Computed values

According to LDA, ordered Ga0.2Al0.8As in Imm2, No. 44 has an E_form of -0.47 eV/atom.

At the PBE level, chalcopyrite SnZnP2 in I-42d, No. 122 shows an elastic Debye temperature θD of 344.9 K. Measurements on SnZnP2 (I-42d) find a Debye temperature of 352 K (chalcopyrite).